{"compound": "O3 on the clean wurtzite ZnO(10-10) surface", "system": "adsorbed without dissociation, 0.75/nm²", "method": "r2SCAN+rVV10", "remark": "the gap nearly closes, so it's sensitive to the cell and method", "shortest bond from adsorbate O to surface Zn [Å]": 1.98, "largest O-O bond length change, adsorbed minus free molecule [Å]": 0.084}